Computed values

[MACE-MPA-0+D3(BJ) (machine-learned potential)] GaAl2P3 (C2221): volume = 20.2 Å³/atom